Computed values

Compound, Space group, Case, Functional, Remark, Result
(101)-oriented alpha-cristobalite SiO2 with a silanol number of 4.9 OH/nm2 (all single silanols), -, "reaction O-WF4(OH)* + H2O → O-WF3(OH)2* + HF (co-reactant's ligand exchange; following O-H* + WF6 → O-WF5* + HF and then O-WF5* + H2O → O-WF4(OH)* + HF; the grafted W is bonded to one O of the surface), in-plane supercell area of 1.63 nm²", transition-state theory on r²SCAN+rVV10, this method missed its lab check on barriers, log10 of the pseudo-first-order rate constant (s⁻¹) for reaction of a free site with the gas at 1 Torr and 100 °C -4.2; log10 of the pseudo-first-order rate constant (s⁻¹) for reaction of a free site with the gas at 1 Torr and 200 °C -3.1; log10 of the pseudo-first-order rate constant (s⁻¹) for reaction of a free site with the gas at 1 Torr and 300 °C -2.3; log10 of the pseudo-first-order rate constant (s⁻¹) for reaction of a free site with the gas at 1 Torr and 400 °C -1.7; common logarithm of the rate coefficient in s⁻¹ for reaction from the adsorbed state at T = 100 °C -3.6; common logarithm of the rate coefficient in s⁻¹ for reaction from the adsorbed state at T = 200 °C -0.2
SiO2 on Si(001) under 1.5% in-plane biaxial tension, -, Si atom (bonded to 2 O at 1.62 to 1.66 Å and 2 Si at 2.37 to 2.42 Å; 3.8 Å from the defect's centre; 2.1 Å into the Si from the interface) at a Si vacancy (charge -1; spin moment 1 μB; 2.1 Å into the Si from the interface) in a stack, r²SCAN ΔSCF on HSE06 geometries, atoms' shifts narrowly missed their lab check; one small model of the interface; the mean of any spin-split line; atoms move off their sites; the frozen core made Si's shifts 12% too large in test molecules, ΔEB(Si 2p) referenced to the mean EB inside the Si without the defect 1.25 eV
the reaction MoF2* → MoF* + F* on Mo/Si-terminated tetragonal MoSi2(110), -, -, optB88-vdW//rev-vdW-DF2, this method puts whole depositions too far uphill, reaction energy for separately adsorbed reactants and products 0.28 eV
wurtzite aluminum nitride, P6_3mc, "zirconium-for-aluminum substitution complexed with a nitrogen interstitial, charge -1, spin 1/2, about C1 symmetry, nucleus: Zr with 5 N at 2.04 to 2.13 Å, part of the defect, 2.04 Å from the atom with the most spin", DFT-HSE06, this charge is never the stable one; the isotropic part is numerically unsure by about 3 MHz; the isotropic part lacks core polarization, ⁹¹Zr hyperfine interaction tensor eigenvalue closest to zero 18.5 MHz; ⁹¹Zr hyperfine interaction tensor eigenvalue of second-largest magnitude 18.7 MHz; A(⁹¹Zr) principal value (largest in magnitude) 22.8 MHz
"hydroxylated w-ZnO(10-10), 3.0 OH_t + 3.0 OH_b + 3.0 H2O per nm²", -, "surface O atom (bonded to H and 3 Zn; donating an H bond to O; 1.7 Å below the adsorbate-free surface's top heavy atom) beside reacted HCOOH (split into CHO2 (on Zn) and H (on O)), adsorbate coverage of 0.75 per nm²", HSE06 ΔSCF on r²SCAN+rVV10 geometries, other products may be lower, "O 1s core ionization energy (relative to the vacuum level of the surface with no adsorbate, calibrated using one experimental peak) 536.53 eV; ΔEB(O 1s) relative to the substrate line 1.58 eV"
bare GaN(10-10), -, "ordered monolayer of the phosphonic acid C12H27O3P (R-PO(OH)2 → RPO3H* + H*, R = dodecyl, H* on a surface anion), 2.43 molecules per nm², 2 per cell", optB88-vdW on rev-vdW-DF2 geometries, "not checked against measurements; protons moved, so the layer isn't quite the equation's product", SAM formation energy per molecule vs the unfunctionalized surface and gas-phase precursor (negative if exothermic) -6.48 eV
gas-phase protolysis Co(EtCp)2 + HI → Co(EtCp)I + EtCpH, -, EtCpH: 1-ethylcyclopentadiene, transition-state theory with Eckart tunneling on PW6B95-D3(BJ)//ωB97X-D3(BJ), "the same calculation in ωB97M-V missed its lab check on rates; needs a change of spin, so may be far slower", "log10 k at 100 °C (quartet path, high-pressure limit, k in cm³ molecule⁻¹ s⁻¹) -22.1; log10 k at 200 °C (quartet path, high-pressure limit, k in cm³ molecule⁻¹ s⁻¹) -20.2; log10 k at 300 °C (quartet path, high-pressure limit, k in cm³ molecule⁻¹ s⁻¹) -19.0; log10 k at 400 °C (quartet path, high-pressure limit, k in cm³ molecule⁻¹ s⁻¹) -18.1"
ordered GeSe0.25S0.75, P-1, "silicon-for-selenium substitution, ordered structure, atoms exchanged with the bulk elements", DFT-HSE06, not converged with the cell's size; not checked against measurements, formation energy in the -1 charge state with the Fermi level at the valence band maximum 3.28 eV
"vacancy on the Si site near the interface of SiO2 on the polar faces of 4H-polytype SiC, model 4", -, "in 4H-SiC at a depth of 1.3 Å from its C-face (000-1) interface with SiO2 (no. 2), 4 C in the site's first shell", DFT-r2SCAN, one site in one model; the defect moves or rebonds away from this site; includes a wider rearrangement of the stack; its rebonding leaves an atom further out short of a bond; the same calculation in HSE06 missed its lab check, U_eff (q = -1) 1.23 eV
"c-BN:O (F-43m) with O_N on 1.56% of N sites, 1.3×10²¹ cm⁻³", -, "periodically repeated neutral dopants, lattice constants fixed at the undoped r2SCAN values, no SOC", LAK on r²SCAN geometries, not checked against measurements, shift with doping of the lowest-lying state of the split conduction band minimum (CBM) -0.452 eV; spectral weight of the lowest sublevel of the split CBM 30 %; energy shift on doping of the second-lowest component of the split conduction band minimum 0.042 eV; CB-edge spectral weight in the 2nd-lowest split level 67 %
"otherwise adsorbate-free Si0.5Ge0.5(001) 2×1 surface, epitaxially strained to Si (−2.0%)", -, "reaction BH2* → BH* + H* (decomposition of an adsorbed fragment; the group's H moves to a surface Si atom that is three or more bonds from its site, and its B atom bonds to a surface Si atom that is two bonds from its site) at the two atoms of one dimer (Si-BH2 and Si-H), A = 2.36 nm² per surface cell", rev-vdW-DF2//r²SCAN+rVV10, "not checked against measurements; a state with two lone dangling bonds may have a lower, spin-polarized form; one random arrangement of the alloy; the surface rearranged as it relaxed", E_rxn -0.05 eV
amorphous GeSe2, -, "reaction Se-Se + HCl → Se-Cl + H-Se of one molecule with one Se-Se bond, at one 2.34 Å bond picked for a low transition state and for a low product, with the attacked Se bonded to 1 Se and 1 Ge, and the leaving Se to 1 Se and 1 Ge at an angle of 101° to the bond", transition-state theory on r²SCAN+rVV10, not checked against measurements; a learned potential made the glass; other bonds change too; the highest of 2 saddles; the attacked bond doesn't fully break; counted from a lower form of the glass; no tunnelling or back reaction, reaction rate per bond at 400 °C in equilibrium with a gas reservoir at 1 bar (log10 of the value in s⁻¹) -1.1; reaction rate per bond at 900 °C in equilibrium with a gas reservoir at 1 bar (log10 of the value in s⁻¹) 2.2